Electrons in Y₂MgF₈ (C2/m) was studied in HSE06 + SOC, where its highest power factor normalised by the relaxation time at 300 K equals 3.9 ×10¹⁰ W/(m K² s), its highest power factor normalised by the relaxation time at 600 K equals 8.7 ×10¹⁰ W/(m K² s) and its highest power factor normalised by the relaxation time at 900 K equals 14 ×10¹⁰ W/(m K² s).
Holes in MgSn(PO4)2 (C2/m) was studied in r2SCAN + SOC, where its highest power factor normalised by the relaxation time at 300 K equals 14 ×10¹⁰ W/(m K² s), its highest power factor normalised by the relaxation time at 600 K equals 24 ×10¹⁰ W/(m K² s) and its highest power factor normalised by the relaxation time at 900 K equals 28 ×10¹⁰ W/(m K² s).
Within HSE06, electrons in Li₃PrSb₂ (P-3m1) is found to have a peak τ-scaled power factor σS²/τ at 600 K under the constraint abs(S) ≥ 100 μV K⁻¹ of 28 ×10¹⁰ W/(m K² s) and a peak τ-scaled power factor σS²/τ at 900 K under the constraint abs(S) ≥ 100 μV K⁻¹ of 61 ×10¹⁰ W/(m K² s).
Electrons in Bi₂Se₂S (Immm) was studied in HSE06 + SOC, where its highest power factor normalised by the relaxation time at 300 K equals 14 ×10¹⁰ W/(m K² s), its highest power factor normalised by the relaxation time at 600 K equals 45 ×10¹⁰ W/(m K² s) and its highest power factor normalised by the relaxation time at 900 K equals 81 ×10¹⁰ W/(m K² s).
Electrons in Be2SeS (I-42d) was studied in HSE06 + SOC, where its highest power factor normalised by the relaxation time at 300 K equals 8.6 ×10¹⁰ W/(m K² s), its highest power factor normalised by the relaxation time at 600 K equals 24 ×10¹⁰ W/(m K² s) and its highest power factor normalised by the relaxation time at 900 K equals 42 ×10¹⁰ W/(m K² s).
Within r2SCAN + SOC, holes in half-Heusler ScAuSn (remark: The undoped crystal's own electrons and holes change the coefficient by 10 μV/K or more up to 10¹⁹ per cm³ at 300 K, up to 10²⁰ at 600 K and up to 10²⁰ at 900 K, and the second set's often at heavier doping and lower temperature too. Those values, of which some even have their sign reversed, hang on the gap, and on giving electrons and holes the same relaxation time. r2SCAN usually makes a gap too narrow. HSE06 gives these bands a gap of 0.17 eV) is found to have a highest power factor normalised by the relaxation time at 300 K of 6.9 ×10¹⁰ W/(m K² s), a highest power factor normalised by the relaxation time at 600 K of 18 ×10¹⁰ W/(m K² s) and a highest power factor normalised by the relaxation time at 900 K of 32 ×10¹⁰ W/(m K² s).
Electrons in Mg₃MoN₄ (Pmn2₁) was studied in r2SCAN + SOC, where its highest power factor normalised by the relaxation time at 300 K equals 18 ×10¹⁰ W/(m K² s), its highest power factor normalised by the relaxation time at 600 K equals 25 ×10¹⁰ W/(m K² s) and its highest power factor normalised by the relaxation time at 900 K equals 25 ×10¹⁰ W/(m K² s).
Within r2SCAN + SOC, electrons in Ba₂TiGe₂O₈ (P4bm) is found to have a highest power factor normalised by the relaxation time at 300 K of 8.5 ×10¹⁰ W/(m K² s), a highest power factor normalised by the relaxation time at 600 K of 10 ×10¹⁰ W/(m K² s) and a highest power factor normalised by the relaxation time at 900 K of 12 ×10¹⁰ W/(m K² s).
Holes in Ag₂HgGeTe₃S (Cm) was studied in HSE06 + SOC, where its peak τ-scaled power factor σS²/τ at 300 K under the constraint abs(S) ≥ 100 μV K⁻¹ equals 4.0 ×10¹⁰ W/(m K² s) and its peak τ-scaled power factor σS²/τ at 600 K under the constraint abs(S) ≥ 100 μV K⁻¹ equals 25 ×10¹⁰ W/(m K² s).
Holes in Ca6AlN5 (P63/mcm) was studied in r2SCAN + SOC (remark: The undoped crystal's own electrons and holes change the coefficient by 10 μV/K or more up to 10¹⁹ per cm³ at 900 K, and the second set's often at heavier doping and lower temperature too. Those values, of which some even have their sign reversed, hang on the gap, and on giving electrons and holes the same relaxation time. r2SCAN usually makes a gap too narrow. HSE06 gives these bands a gap of 1.50 eV), where its highest power factor normalised by the relaxation time at 300 K equals 9.9 ×10¹⁰ W/(m K² s), its highest power factor normalised by the relaxation time at 600 K equals 14 ×10¹⁰ W/(m K² s) and its highest power factor normalised by the relaxation time at 900 K equals 15 ×10¹⁰ W/(m K² s).
Electrons in Cd₂SnSiAs₄ (I-4) was studied in r2SCAN + SOC (remark: The undoped crystal's own electrons and holes change the coefficient by 10 μV/K or more up to 10¹⁸ per cm³ at 900 K, and the second set's often at heavier doping and lower temperature too. Those values hang on the gap, and on giving electrons and holes the same relaxation time. r2SCAN usually makes a gap too narrow. HSE06 gives these bands a gap of 0.89 eV), where its peak τ-scaled power factor σS²/τ at 900 K under the constraint abs(S) ≥ 100 μV K⁻¹ equals 4.6 ×10¹⁰ W/(m K² s).
Within r2SCAN + SOC, holes in Rb₂PbO₃ (Cmc2₁) (remark: The holes are so heavy that they may hop rather than move in bands, which the calculation assumes) is found to have a highest power factor normalised by the relaxation time at 300 K of 11 ×10¹⁰ W/(m K² s), a highest power factor normalised by the relaxation time at 600 K of 12 ×10¹⁰ W/(m K² s) and a highest power factor normalised by the relaxation time at 900 K of 10 ×10¹⁰ W/(m K² s).
Within HSE06, electrons in NdZnAsO (P4/nmm) is found to have a highest power factor normalised by the relaxation time at 300 K of 9.7 ×10¹⁰ W/(m K² s), a highest power factor normalised by the relaxation time at 600 K of 35 ×10¹⁰ W/(m K² s) and a highest power factor normalised by the relaxation time at 900 K of 72 ×10¹⁰ W/(m K² s).
Within HSE06 + SOC, holes in IrAsS (Pca2₁) is found to have a highest power factor normalised by the relaxation time at 300 K of 26 ×10¹⁰ W/(m K² s), a highest power factor normalised by the relaxation time at 600 K of 58 ×10¹⁰ W/(m K² s) and a highest power factor normalised by the relaxation time at 900 K of 78 ×10¹⁰ W/(m K² s).
Within r2SCAN + SOC, electrons in In₇GaP₈ (F-43m) is found to have a highest power factor normalised by the relaxation time at 300 K of 1.2 ×10¹⁰ W/(m K² s), a highest power factor normalised by the relaxation time at 600 K of 3.1 ×10¹⁰ W/(m K² s) and a highest power factor normalised by the relaxation time at 900 K of 8.3 ×10¹⁰ W/(m K² s).
Within r2SCAN + SOC, holes in CoAs₂ (P2₁/c) (remark: The undoped crystal's own electrons and holes change the coefficient by 10 μV/K or more up to 10¹⁸ per cm³ at 300 K, up to 10²⁰ at 600 K and up to 10²⁰ at 900 K, and the second set's often at heavier doping and lower temperature too. Those values, of which some even have their sign reversed, hang on the gap, and on giving electrons and holes the same relaxation time. r2SCAN usually makes a gap too narrow. HSE06 gives these bands a gap of 0.28 eV) is found to have a highest power factor normalised by the relaxation time at 300 K of 9.4 ×10¹⁰ W/(m K² s), a highest power factor normalised by the relaxation time at 600 K of 21 ×10¹⁰ W/(m K² s) and a highest power factor normalised by the relaxation time at 900 K of 37 ×10¹⁰ W/(m K² s).